| Formula | System | Theory | Shortest As–Ga bond [angstrom] | As-Ga bond length (max) [angstrom] | r(As_surf–B_ads) [angstrom] |
|---|---|---|---|---|---|
| clean GaAs(110) | surface As atom (bonded to 3 Ga, and to B of the adsorbate; 0.3 Å below the adsorbate-free surface's top heavy atom) beside intact adsorbed BCl3, coverage 0.74 per nm² | r2SCAN+rVV10 | 2.45 | 2.47 | 2.13 |